Computed values

## monoclinic (P21/c) HfO2 with Al on 12.5% of the cation sites and compensating vacancies on 3.12% of the O sites, clamped to the polar phase's (001) plane at 0% biaxial strain, in its own lowest orientation, one quasi-random Hf28Al4O62 cell
r2SCAN+rVV10 results
Bader charge of Al (average): 2.60 e
Bader charge of Hf (average): 2.71 e
Bader charge of O (average): -1.39 e

## P42/nmc tetragonal HfO2, Al on 6.25% of cation sites, compensating O vacancies on 1.56% of O sites, lattice-matched to the polar phase's (001) plane under 0% biaxial strain, own minimum-energy orientation, cation disorder from a single Hf30Al2O63 SQS
r2SCAN+rVV10 results
remark: the tetragonal cell is distorted, and is tetragonal only on average
Bader charge of Al (average): 2.58 e
Bader charge of Hf (average): 2.73 e
Bader charge of O (average): -1.38 e

## charge-compensated Al/Y co-doped polar orthorhombic HfO2 (Pca2_1) with Al on 6.25% and Y on 6.25% of cation sites and vacancies on 3.12% of O sites, fully relaxed, single Hf28Al2Y2O62 SQS
r2SCAN+rVV10 results
remark: the polar phase is strongly distorted
Bader charge of Al (average): 2.59 e
Bader charge of Hf (average): 2.72 e
Bader charge of Y (average): 2.26 e
Bader charge of O (average): -1.39 e

## AlN, layered hexagonal, buckling suppressed by constraint, cation-site dopants Zn (16.7%) and Si (16.7%), fully relaxed, single Al32Zn8Si8N48 SQS
r2SCAN+rVV10 results
Bader charge of Al (average): 2.52 e
Bader charge of Zn (average): 1.16 e
Bader charge of Si (average): 3.15 e
Bader charge of N (average): -2.40 e